When TiFeO4 (I-4m2) is calculated with r²SCAN+U, the bulk modulus K is 167 GPa.
When Ni2ZrCa (P4/mmm) is calculated with DFT (r2SCAN), the absorptive part of the interband relative permittivity at 3 eV is 8.9 and the absorptive part of the interband relative permittivity at 5 eV is 9.7.